{"formula": "Si substituting for Hf at the (110) twin boundary in monoclinic HfO2", "case": "charge 0, one solute atom per 1.15 nm²", "xc": "PBEsol", "remark": "not checked against measurements; the cut leaves faces that lie above the crystal's plain ones", "Rice-Wang change in the work of separation per solute atom (negative if embrittling) (solute left where the cleavage finds it) [eV]": -0.71}